Q: What does BLYP give for the CrIr₃ (111) surface in Pm3̄m (6.5 Å film) (remark: doubtful)?
A: The magnetic moment per atom is 0.31 μB/atom.

Q: What does LDA give for a (110) surface slab of HfAuCuIn (about 9 Å thick)?
A: The theoretical bandgap energy is 0.00 eV.